First-principles data

LDA predicts that a perovskite BaTiO3 supercell of 8 formula units with 2 Ti replaced by In and 1 O removed (lowest-energy configuration found, zero stress, space group P1, pseudocubic axes a ≤ b ≤ c, single-domain response at 0 K and constant strain) (remark: the same calculation in r2SCAN+rVV10 missed its lab check; the cell is polar, so this may be a frozen ferroelectric's response) has a mean static permittivity of 38.3, a static permittivity along a of 37.4, a static permittivity along b of 37.2 and a static permittivity along c of 40.1.

PBEsol on r2SCAN geometries predicts that Sn diffusion via vacancies in orthorhombic molybdenum hemicarbide (space group Pbcn) (substituting for Mo, with an Mo vacancy partner, cell setting a < c < b, rich conditions bounded by the elemental phases or by spontaneous vacancy formation, other compounds neglected) (remark: the same calculation in r2SCAN missed its lab check; diffusion in real samples may be far faster) has an activation energy of diffusion with equilibrium vacancies (Mo-rich) of 5.43 eV and an activation energy of diffusion with equilibrium vacancies (C-rich) of 5.13 eV.

r2SCAN predicts that a Ga atom (bonded to 4 O; 2.48 Å from the defect) at interstitial H (charge -1; as a hydroxyl; nearest metals Ga at 2.4 Å, Ga at 2.5 Å, Ga at 2.5 Å, Ga at 2.6 Å and Zn at 2.6 Å) in amorphous Ga-Zn oxide (Ga:Zn = 5:1) (remark: such values missed their lab check; a learned potential made the glass; metals trap two of the electrons; includes a lasting rearrangement of the glass; the sign means little, as η is near 1) has a quadrupole coupling C_Q of ⁷¹Ga of 13.0 MHz and a field-gradient asymmetry η of 0.93.

PBEsol + non-self-consistent spin-orbit coupling on rescaled r2SCAN geometries gives a freestanding 1.24 nm (10-10) film of trigonal tantalum heminitride (space group P-3m1) (atomic layers: 14, termination: Ta on both faces, as-cut spacing to next Ta layer: 0.89 Å) (remark: functionals differ widely on its moments) a density of states at the Fermi level of 0.778 states/(eV atom).